We ran PET-OMAD-S (machine-learned potential) on Sc3As2 (space group R-3m) and found that its formation energy is -0.89 eV/atom. When Rb2ZnGeSe4 (space group I-42m) is calculated with DFT (LDA), the formation energy is -0.82 eV/atom. When SnPtSSe3 (space group P3m1) is calculated with DFT (LDA) (remark: doubtful: it relaxed to a cell whose proportions differ from the given one's by over 8%), the formation energy is -0.40 eV/atom. When InTl2 (space group I4/mmm) is calculated with vdW-DF-cx, the formation energy is 0.01 eV/atom.